V_O centre in the near-interface region of Al2O3 on cation-terminated In0.5Ga0.5As(001), 0.0 Å into the amorphous Al2O3 from interface 2, the lower cation-terminated (001) face of In0.5Ga0.5As against Al2O3, at a site bonded to 1 Al + 1 Ga + 1 In; r2SCAN (remark: one site in one model; one charge is only metastable; not converged with the cell's size; a lower structure may be missing; the same calculation in HSE06 missed its lab check); Et − Ev (+2/0), In0.5Ga0.5As 0.75 eV